DFT results

RaGa2GeS6 [P1] by r²SCAN -> electron effective mass for density of states calculations 2.9 mₑ, N$_{c}$ at 300 K 1.2e+20 cm⁻³, energy difference between the first and second conduction bands 0.20 eV, hole effective mass m$_{p}$* 1.8 mₑ, valence-band density-of-states effective mass 5.0 mₑ, N$_{V}$ (300 K) 2.8e+20 cm⁻³